First-principles data

Calculations on a (100)-oriented Ga2Al3P2As3 surface (Imm2) (4.0 Å thick layer) with PBE+D3 (remark: doubtful: it includes the strain energy of another functional's geometry) yield a surface energy of 0.79 J/m2.
With DFT (LDA), we obtain for a (11-20)-oriented Ga2AlPAs2 surface (P3m1) (4.0 Å thick layer) (remark: doubtful: it includes the strain energy of another functional's geometry) a surface energy of 0.73 J/m2.
Calculations on the (11-20) surface of In3P2As (P3m1) (4.2 Å film) with PBE+D3 (remark: doubtful: it includes the strain energy of another functional's geometry) yield a surface energy of 0.59 J/m2.
Calculations on a (110)-oriented AgSe surface (F-43m) (6.3 Å thick layer) with r2SCAN+D3(BJ) yield a surface energy of 0.53 J/m2.
Calculations on a (001)-oriented Al4GeO8 surface (C2/m) (22.7 Å thick layer) with MACE-MPA-0+D3(BJ) (machine-learned potential) yield a surface energy of 1.64 J/m2.
Calculations on the (110) surface of MoNiSi (F-43m) (9.9 Å film) with DFT-PBE yield a surface energy of 1.74 J/m2.
With DFT-PBE, we obtain for the (11-20) surface of Al5P2As3 (R3m) (4.0 Å film) a surface energy of 0.61 J/m2.
Calculations on a (110)-oriented Na3Bi surface (Fm-3m) (13.4 Å thick layer) with DFT (r2SCAN) yield a surface energy of 0.41 J/m2.
Calculations on a (100)-oriented WGeSi surface (Cmmm) (7.0 Å thick layer) with DFT-PBE yield a surface energy of 1.86 J/m2.
With rev-vdW-DF2, we obtain for a (11-20)-oriented ordered AlP0.5As0.5 surface (R3m) (9.9 Å thick layer) (remark: doubtful: it includes the strain energy of another functional's geometry) a surface energy of 0.99 J/m2.
Calculations on a (11-20)-oriented BeZnO2 surface (P3m1) (5.9 Å thick layer) with MACE-MPA-0 (machine-learned potential) yield a surface energy of 0.59 J/m2.
Calculations on the (10-10) surface of Cd3MgZn2O6 (P31m) (5.1 Å film) with r2SCAN+D4 (remark: doubtful: it includes the strain energy of another functional's geometry) yield a surface energy of 1.03 J/m2.
With DFT (LDA), we obtain for a (010)-oriented As2STe2 surface (Cm) (5.9 Å thick layer) (remark: doubtful: it includes the strain energy of another functional's geometry) a surface energy of 0.40 J/m2.
With WC, we obtain for a (111)-oriented Mn3Ge surface (Pm-3m) (8.3 Å thick layer) (remark: doubtful: it includes the strain energy of another functional's geometry) a surface energy of 2.10 J/m2.
Calculations on a (11-20)-oriented ordered Mg0.5Cd0.5Se surface (P3m1) (8.6 Å thick layer) with MACE-MPA-0 (machine-learned potential) yield a surface energy of 0.33 J/m2.
With SevenNet-0 (machine-learned potential), we obtain for the (100) surface of ZrTiO4 (C2/m) (5.1 Å film) a surface energy of 1.00 J/m2.
Calculations on a (11-20)-oriented delta′-NbN surface (P6_3/mmc) (8.9 Å thick layer) with DFT-PBEsol (remark: doubtful: it includes the strain energy of another functional's geometry) yield a surface energy of 2.84 J/m2.
With DFT (LDA), we obtain for a (010)-oriented ordered Ge0.5Sn0.5O2 surface (Cmmm) (10.0 Å thick layer) a surface energy of 1.44 J/m2.
With DFT-PBE, we obtain for a (11-20)-oriented Cd2AsBr surface (P3m1) (4.5 Å thick layer) a surface energy of 0.09 J/m2.
Calculations on the (100) surface of In2GaAs3 (I-4m2) (4.2 Å film) with DFT (LDA) (remark: doubtful: it includes the strain energy of another functional's geometry) yield a surface energy of 0.57 J/m2.
Calculations on the (11-20) surface of PtAg3Cu4 (R3m) (4.1 Å film) with PET-OMat-S (machine-learned potential) yield a surface energy of 1.30 J/m2.
With PET-OMAD-S (machine-learned potential), we obtain for a (001)-oriented Ta2NbSi6 surface (C222) (6.6 Å thick layer) a surface energy of 2.31 J/m2.
With PET-OMat-S (machine-learned potential), we obtain for the (0001) surface of Ti3N2 (R-3c) (4.8 Å film) (remark: doubtful) a surface energy of 2.61 J/m2.
With WC, we obtain for the (010) surface of InSb (Pmmn) (15.2 Å film) (remark: doubtful: it includes the strain energy of another functional's geometry) a surface energy of 0.37 J/m2.